Simulation summary

CsVS2(100) [C2/c, no. 15], 10.2 Å slab by MS1 -> theoretical band gap 0.00 eV
Ag3Al5 [Cm], (010) surface, 5.8 Å film by r2SCAN meta-GGA -> theoretical band gap 0.00 eV
ordered In0.1Ga0.5Al0.4P0.6Sb0.4 [C2, no. 5] by N12-SX -> theoretical band gap 1.47 eV
Nb5WMn4 [P4/mmm, no. 123] by r2SCAN+rVV10 -> theoretical band gap 0.00 eV
V3Cr5(110) [P4/mmm, no. 123], 8.1 Å slab by HISS -> theoretical band gap 0.00 eV
BaTiP2O8 [P-3] by mBJ -> theoretical band gap 3.76 eV [measured: BaTiP2O8 (phase not stated): band gap = 3.8 eV (298 K)]
Al5S8(001) [F-43m, no. 216], 14.7 Å slab by r2SCAN+D3(BJ)-ATM -> theoretical band gap 0.00 eV
NiNb2S4Se2 [C2/m, no. 12], 2D sheet, 1-layer by HSE03 -> theoretical band gap 0.00 eV
HfTiNi [Pnma, no. 62] by TASK -> theoretical band gap 0.00 eV
WAs [I41md, no. 109] by DFT-LDA -> theoretical band gap 0.00 eV
CoNi3 [I4/mmm, no. 139] by HISS -> theoretical band gap 0.00 eV
Ba3Sr2In4 [P-3m1], (10-11) surface, 4.6 Å film by HSE06 hybrid DFT -> theoretical band gap 0.00 eV
Cu2CdSiS2Se2 [Fmm2], (110) surface, 5.5 Å film by HISS -> theoretical band gap 2.36 eV
Ti2Cu3Ga [P2/m, no. 10] by HSE06 hybrid DFT -> theoretical band gap 0.00 eV
BeZnTeS [Cm, no. 8] by DFT (PBEsol) -> theoretical band gap 1.50 eV
Hg2Zn3S4Te [Cm] by revPBE0 -> theoretical band gap 1.11 eV
CeOsSi3 [I4mm], (100) surface, 8.3 Å film by r2SCAN meta-GGA -> theoretical band gap 0.00 eV
ordered HfVSi0.5Ge0.5 [Cmcm, no. 63] by LAK -> theoretical band gap 0.00 eV
CdHgZnS3 [P21, no. 4] by HSE06 hybrid DFT -> theoretical band gap 1.84 eV
Ti4VN4 [I4/m] by DFT (PBEsol) -> theoretical band gap 0.00 eV
PdNiTe [Pnma], (010) surface, 5.6 Å film by r2SCAN meta-GGA -> theoretical band gap 0.00 eV
MgCd3Zn2S6 [P31m, no. 157] by HSE12 -> theoretical band gap 3.06 eV
Y2PtGa2, (010)-cut slab, thickness ≈ 8 Å, indices referred to the ordered cell by DFT (PBEsol) -> theoretical band gap 0.00 eV
ordered YAgZr0.5Ti0.5S4 [C2/m, no. 12] by HSE06 hybrid DFT -> theoretical band gap 1.14 eV
Sr2PdAg [P21/m], (010) surface, 4.6 Å film by TASK -> theoretical band gap 0.00 eV
La2Pd6Al(0001) [R-3m, no. 166], 5.8 Å slab by PBEsol+DMFT -> theoretical band gap 0.00 eV
imiterite (Ag2HgS2) by r2SCAN+SOC -> theoretical band gap 0.90 eV
InGa4P4Sb [Imm2], (100) surface, 7.9 Å film by MS-B86bl -> theoretical band gap 1.33 eV
La2Pd2ZnSn [Pmc21] by HSE06 hybrid DFT -> theoretical band gap 0.00 eV
SrAgAl2Si(010) [Imm2, no. 44], 10.9 Å slab by v2-sregTM -> theoretical band gap 0.00 eV
TiNb4Ge3 [I4/mcm], (101) surface, 4.5 Å film by HSE06 hybrid DFT -> theoretical band gap 0.00 eV
IrGa2(10-10) [P-62m, no. 189], 6.1 Å slab by DFT (PBEsol) -> theoretical band gap 0.00 eV